* O vacancy holding one H in amorphous Ga-Zn oxide (Ga:Zn = 5:1): HISS (remark: a learned potential made the glass; not checked against measurements) site-to-site standard deviation of the +1/-1 thermodynamic transition level 0.28 eV, site-to-site variation (standard deviation) of the +1/-1 level, after any energetically favourable hop at each charge 0.23 eV